AlCdGaS₄, two-dimensional (2D) nanosheet by WC -> density of electronic states g(E) within roughly 0.2 eV on either side of the Fermi level 0.250 states/eV per atom
GeNi₂Pt₂Si₃ in Pm, (001) plane strained biaxially by -1.6% by optB88-vdW -> density of electronic states g(E) within roughly 0.2 eV on either side of the Fermi level 0.257 states/eV per atom
C₂N₃Zr₅ in C2/m, +1.5% strain applied along the [100] axis by r2SCAN+rVV10 -> density of electronic states g(E) within roughly 0.2 eV on either side of the Fermi level 0.270 states/eV per atom
NbO₆RuSr₂ in P4/mmm by LAK -> density of electronic states g(E) within roughly 0.2 eV on either side of the Fermi level 0.127 states/eV per atom, spin polarisation of the electronic states near the Fermi level -98.64 %, highest spin magnetic moment among all atomic sites 0.796 μB